First-principles data

With HSE06, we obtain for MgScYO4 (Aem2) a theoretical minimum vertical band gap of 5.261 eV.
Calculations on CaSn (Cmcm) (+1% uniaxial strain parallel to [001]) with PET-OMat-S (machine-learned potential) yield a strain-induced change in total energy of 0.435 meV per atom and a uniaxial stress (+ tensile, − compressive) of 0.455 GPa.
Calculations on PbCrSi (C2) with GGA-PBE yield a D(E) averaged from about 0.2 eV below to about 0.2 eV above EF of 0.681 states/eV per atom, a spin polarization P close to the Fermi level of 10.20 % and a highest spin magnetic moment among all atomic sites of 2.659 μB.
Calculations on Ga7P6As (R3m) (+2.25% shear strain between [0001] and [1-100]) with GGA-PBE yield a direction-averaged hole mass mh (harmonic mean) of 0.215 m_e, a strain-induced change in total energy of 1.511 meV per atom and a shearing stress (τ) of 1.015 GPa.
Calculations on ThGa (Pm-3m) with r²SCAN yield a ΔEf of -0.38 eV/atom.
With HSE06@PBE, we obtain for CSe2 (Ima2) a theoretical minimum vertical band gap of 2.209 eV.
Calculations on SnSi5Ge6 (P-4m2) with r²SCAN yield a theoretical band-gap energy of 0.47 eV.
Calculations on B4P2AsSb (Cm) with GGA-PBEsol (remark: doubtful) yield a me* of 0.30 m_e.
Calculations on Fe2CoPd (P4/mmm) ((001) plane strained biaxially by -3%) with PET-OMat-S (machine-learned potential) yield an atomic volume of 12.5 Å3/atom.
With HSE06@PBE, we obtain for Ga8Te3Se3S2 (Cm) (+4.5% [010] uniaxial strain, lateral dimensions fixed) a theoretical minimum vertical band gap of 0.876 eV.
Calculations on FeCoNi2 (Cm) ((001) plane strained biaxially by +1%) with LDA yield an a-axis length of 8.127 Å, a lattice constant b of 2.439 Å, a length of lattice vector c of 4.232 Å, a ρ_calc of 9.342 g/cc, a mean distance to the closest neighbouring atom of 2.424 Å and a shortest center-to-vertex distance in the Fe coordination polyhedron of 2.434 Å.
With GGA-PBE, we obtain for PbZn2SSe2 (P-3m1) (remark: without LO-TO splitting) a highest-frequency Γ mode without LO–TO splitting of 212 cm-1.
Calculations on Pb4Zn2SeTe5 (Pm) ((010) plane strained biaxially by -0.8%) with GGA-PBE yield a theoretical band-gap energy of 0.58 eV.
With GGA-PBEsol, we obtain for cubic LaCoO3 (Pm-3m) (5 GPa) a D(E) averaged from about 0.2 eV below to about 0.2 eV above EF of 0.816 states/eV per atom and a spin polarization P close to the Fermi level of -80.06 %.
Calculations on Sr2ZrPbO6 (P4/mmm) with GGA-PBEsol yield a me* of 0.21 m_e.
With r²SCAN, we obtain for HfTiSnSiO8 (I-4m2) (at 16 GPa) a direction-averaged hole mass mh (harmonic mean) of 1.403 m_e.